Calculated properties

## 4H-SiC [P63mc], Mg on Si's site next to P on C's site, 4H polytype, charge +1, spin 1, on the quasi-cubic site of C and the quasi-cubic site of Si, about Cs symmetry, nucleus: C with 4 Si at 1.87 to 1.90 Å, 2.84 Å from the atom with the most spin, mean of 2 alike
PBEsol on HSE06 geometries results
isotropic ¹³C hyperfine coupling a: 4.14 MHz
axial ¹³C hyperfine coupling b (A∥ = a + 2b): 4.35 MHz
net spin on the atom (in its Voronoi cell): 0.083 electrons

## C [Fd-3m], N on C's site next to Sn on C's site, charge 0, spin 1/2, about Cs symmetry, nucleus: C with 4 C at 1.53 to 1.55 Å, 2.34 Å from the atom with the most spin, mean of 2 alike
PBEsol on HSE06 geometries results
isotropic ¹³C hyperfine coupling a: 38.7 MHz
axial ¹³C hyperfine coupling b (A∥ = a + 2b): 3.36 MHz
net spin on the atom (in its Voronoi cell): 0.033 electrons